Simulation summary

According to PBEsol, Fe(SCN)2 (C2/m) (compare: mixture) has an E_g (PBEsol) of 0.68 eV.